With HSE06, we obtain for a neutral Ru-on-Hf antisite (14-fold site) in Hf6RuIn2 in P-62m (27-atom cell) a near-Fermi-level density of states (DOS, window half-width ≈ 0.4 eV) of 0.580 states/eV per atom.
With r2SCAN, we obtain for Pt substituting for Ni in Ir4NiCuGa2 in P4/mmm (1 in 4) a near-Fermi-level density of states (DOS, window half-width ≈ 0.4 eV) of 0.648 states/eV per atom, a spin polarization P close to the Fermi level of -14.84 %, a net spin magnetization integrated over the cell of 7.478 Bohr magnetons and a maximum local spin moment of 1.219 Bohr magnetons.
With LDA, we obtain for Au on the Ir site in Mg-Ir-Zn compound MgIrZn in Imma (25% Au) a near-Fermi-level density of states (DOS, window half-width ≈ 0.4 eV) of 0.427 states/eV per atom.
With optB88-vdW, we obtain for a neutral Sr vacancy defect in strontium cobalt copper phosphide Sr2CoCuP2 in P-6m2 (24-atom cell) a near-Fermi-level density of states (DOS, window half-width ≈ 0.4 eV) of 0.683 states/eV per atom, a spin polarization P close to the Fermi level of -33.59 % and a maximum local spin moment of 1.223 Bohr magnetons.
Calculations on Pb on the Al site (site 3 of 4) in aluminum hafnium zirconium carbide Al4Hf2ZrC6 in R3m (1 in 16) with BEEF-vdW yield a near-Fermi-level density of states (DOS, window half-width ≈ 0.4 eV) of 0.126 states/eV per atom.
With vdW-DF-cx, we obtain for In on the Mg site in Sr-Ca-Mg compound SrCa3Mg in Pm-3m (1 in 6) a near-Fermi-level density of states (DOS, window half-width ≈ 0.4 eV) of 1.073 states/eV per atom.
Calculations on Mg on the Sc site (8-fold site) in Sc-Ir-Pt-Zn compound Sc4IrPt2Zn in R-3m (1 in 16) with PBEsol yield a near-Fermi-level density of states (DOS, window half-width ≈ 0.4 eV) of 0.522 states/eV per atom.
With HLE17, we obtain for As on the Al site (next to 9 Al and 3 Mn) in Mn-Al compound Mn5Al8 in R3m (1 in 16) a near-Fermi-level density of states (DOS, window half-width ≈ 0.4 eV) of 0.512 states/eV per atom, a spin polarization P close to the Fermi level of -31.77 %, a net spin magnetization integrated over the cell of 27.71 Bohr magnetons and a maximum local spin moment of 3.091 Bohr magnetons.
With r²SCAN+D3(BJ), we obtain for Mo on the Ta site in tantalum sulfide TaS2 in R-3m (1 in 8) a near-Fermi-level density of states (DOS, window half-width ≈ 0.4 eV) of 0.471 states/eV per atom.
Calculations on Bi on the Hf site (site 1 of 2) in titanium hafnium tantalum selenide TiHf2TaSe8 in P2/m (1 in 4) with SCAN+rVV10 yield a near-Fermi-level density of states (DOS, window half-width ≈ 0.4 eV) of 0.450 states/eV per atom.
With r²SCAN+SOC, we obtain for the W-Pt compound WPt12 in Im-3 a near-Fermi-level density of states (DOS, window half-width ≈ 0.4 eV) of 0.979 states/eV per atom.
Calculations on Si on the C site (site 1 of 2) in C3P2Ti5 in R-3m (1 in 12) with HSE06 yield a near-Fermi-level density of states (DOS, window half-width ≈ 0.4 eV) of 0.308 states/eV per atom.
With HSE06, we obtain for neutral antisite Ti on the Al sublattice in copper aluminum titanium sulfide CuAlTiS4 in Imma (28-atom cell) a near-Fermi-level density of states (DOS, window half-width ≈ 0.4 eV) of 0.231 states/eV per atom.
With GFN1-xTB (tight binding), we obtain for C4Ge2Si5Sn in Pmm2 a near-Fermi-level density of states (DOS, window half-width ≈ 0.4 eV) of 0.054 states/eV per atom.
Calculations on Zn on the Ni site in Heusler GeLiNi2 (1 in 16) with AM05 yield a near-Fermi-level density of states (DOS, window half-width ≈ 0.4 eV) of 0.551 states/eV per atom.
Calculations on Ru3IrNiAl5 in P4mm with r²SCAN-L yield a near-Fermi-level density of states (DOS, window half-width ≈ 0.4 eV) of 0.494 states/eV per atom.